DFT results

Formula  Symmetry  Case  Functional  Result
Ce3BeCrS7  P63  (11-20) slab, Ce termination above CeS2, 2 S, Ce and 2 S  r2SCAN meta-GGA  moment within spheres of topmost atoms (Ce) 1.02 μB; moment within spheres of topmost atoms (Cr) 2.66 μB
YFe2Ge2  I4/mmm  (103) slab, Fe termination above Ge  r2SCAN meta-GGA  moment within spheres of topmost atoms (Fe) 2.73 μB
rock-salt gadolinium monotelluride  -  (111) slab, a half-occupied layer of Te termination above Gd  r²SCAN+rVV10  moment within spheres of topmost atoms (Gd) 7.21 μB
BaMnAsF  P4/nmm  (100) slab, BaMnAsF termination above BaMnAsF  r2SCAN meta-GGA  moment within spheres of topmost atoms (Mn) 3.98 μB
Sc3CoIn2  P4/mmm  (101) surface, ending in Sc over In  r2SCAN meta-GGA  moment within spheres of topmost atoms (Sc) 0.23 μB; moment within spheres of topmost atoms (Co) 1.09 μB
Ca122 (CaFe2As2)  I4/mmm  (103) slab, Fe termination above As  r2SCAN meta-GGA  moment within spheres of topmost atoms (Fe) 2.91 μB
orthorhombic MnCoSi  -  (001) slab, Mn termination above Si  r2SCAN meta-GGA  moment within spheres of topmost atoms (Mn) 3.76 μB; moment within spheres of topmost atoms (Co) 1.05 μB
KCr5S8  C2/m  (010) slab, KCr5S8 termination above KCr5S8  r2SCAN meta-GGA  moment within spheres of topmost atoms (Cr) 2.57 μB
Mn3Sb4(N2H4)2(OH)2S8  P-1  (010) surface, ending in Mn over HS  r²SCAN+rVV10  moment within spheres of topmost atoms (Mn) 3.73 μB
AlV2O4  I41/amd  (110) slab, a half-occupied layer of Al termination above V2O4  r2SCAN meta-GGA  moment within spheres of topmost atoms (V) 1.45 μB
NbVF6  P-1  (011) surface, ending in F over 2 F  r²SCAN+U  moment within spheres of topmost atoms (V) 2.22 μB; moment within spheres of topmost atoms (Nb) 0.46 μB
CoIn2  P-1  (001) surface, ending in In over CoIn2  r2SCAN meta-GGA  moment within spheres of topmost atoms (Co) 1.37 μB